Simulation summary

clean ruthenium (0001) surface, H2O adsorbed on a full inhibitor layer of ethanol (bound by EtOH → C2H5O* + ½ H2; 5.7 per nm²), A = 1.57 nm² per cell; transition-state theory on rev-vdW-DF2//r2SCAN+rVV10 (remark: r2SCAN+rVV10 missed its lab check on layers' densities and losses; includes a rearrangement of the surface); log10 of the rate constant of molecular desorption in s⁻¹ (150 °C): 12.2
amorphous Al2O3 with 7.2×10¹⁴ OH/cm², bis(tert-butylimido)bis(dimethylamido)molybdenum adsorbed on a full inhibitor layer of bis(dimethylamino)dimethylsilane (bound by SiMe2(NMe2)2 + H* → SiC4H12N* + C2H7N; 1.8 per nm²), A = 1.11 nm² per cell; transition-state theory on optB88-vdW//r2SCAN+rVV10 (remark: not checked against measurements; crowded by its periodic images; one patch of a glass that a learned potential made; the slab has a lower form; with estimated vibrations); log10 of the rate constant of molecular desorption in s⁻¹ (150 °C): 9.5; log10 of the rate constant of molecular desorption in s⁻¹ (250 °C): 11.5; log10 of the rate constant of molecular desorption in s⁻¹ (350 °C): 12.8
bare Cu(111), tetrakis(dimethylamido)hafnium adsorbed on a full inhibitor layer of butanethiol (bound by BuSH → C4H9S* + ½ H2; 6.1 per nm²), 1.48 nm² cell; transition-state theory on optB88-vdW//r2SCAN+rVV10 (remark: not checked against measurements; with estimated vibrations); log10 of the rate constant of molecular desorption in s⁻¹ (150 °C): 11.9
clean TiN (100) facet, tricarbonyl(1,3-cyclohexadiene)ruthenium adsorbed on a full inhibitor layer of pyridine (bound by pyridine → C5H4N* + ½ H2; 4.5 per nm²), A = 1.78 nm² per cell; transition-state theory on r2SCAN+rVV10 (remark: not checked against measurements; its electronic state is in doubt; with estimated vibrations); log10 of the rate constant of molecular desorption in s⁻¹ (150 °C): 12.9
amorphous Si3N4 with 4.3 NH2 and 4.3 NH per nm², tricarbonyl(trimethylenemethane)ruthenium adsorbed on a full inhibitor layer of butanoic acid (bound by nPrCOOH + NH2* → C4H7O2* + NH3; 4.3 per nm²), less one molecule per cell,, 1.16 nm² cell; transition-state theory on rev-vdW-DF2//r2SCAN+rVV10 (remark: not checked against measurements; one patch of a glass that a learned potential made; the slab has a lower form; with estimated vibrations); log10 of the rate constant of molecular desorption in s⁻¹ (150 °C): 12.4
amorphous SiO2 with 4.1×10¹⁴ OH/cm², trimethylindium adsorbed on a full inhibitor layer of (dimethylamino)trimethylsilane (bound by SiMe3(NMe2) + H* → SiC3H9* + C2H7N; 2.8 per nm²), A = 1.45 nm² per cell; transition-state theory on rev-vdW-DF2//r2SCAN+rVV10 (remark: not checked against measurements; one patch of a glass that a learned potential made; the slab has a lower form; with estimated vibrations); log10 of the rate constant of molecular desorption in s⁻¹ (150 °C): 12.5
clean tungsten (110) surface, HfI4 adsorbed on a full inhibitor layer of butanal (bound by butanal → C4H7O* + ½ H2; 4.0 per nm²), A = 1.48 nm² per cell; transition-state theory on optB88-vdW//r2SCAN+rVV10 (remark: not checked against measurements; with estimated vibrations); log10 of the rate constant of molecular desorption in s⁻¹ (150 °C): 12.9
Si(110), with one H on each top Si atom, PH3 adsorbed, 1.25 nm² cell; transition-state theory on rev-vdW-DF2//r2SCAN+rVV10 (remark: not checked against measurements); log10 of the rate constant of molecular desorption in s⁻¹ (150 °C): 12.8; log10 of the rate constant of molecular desorption in s⁻¹ (250 °C): 13.0; log10 of the rate constant of molecular desorption in s⁻¹ (350 °C): 13.0; log10 of the rate constant of molecular desorption in s⁻¹ (450 °C): 13.0